L1₂-ordered AgPd3(110) slab
functional: r2SCAN
surface energy: 1.60 J/m²

Ir5Mg2Nb5Sb2Zn3(101) slab [#44]
functional: r2SCAN
remark: may be polar
surface energy: 1.81 J/m²

Cd7Hg8O16Pt(021) slab [#14]
functional: r2SCAN
remark: may be polar
surface energy: 0.52 J/m²

gamma-CMo(21-30) slab [#187]
functional: r2SCAN
surface energy: 3.64 J/m²

K2MgSn(130) slab [#63]
functional: r2SCAN
surface energy: 0.30 J/m²

AlFeRuV(100) slab [#129], no spin
functional: r2SCAN
surface energy: 3.01 J/m²

O4RuS(201) slab [#63]
functional: r2SCAN
remark: may be polar
surface energy: 0.53 J/m²

GeOs4Si3(0001) slab [#166]
functional: r2SCAN
surface energy: 1.89 J/m²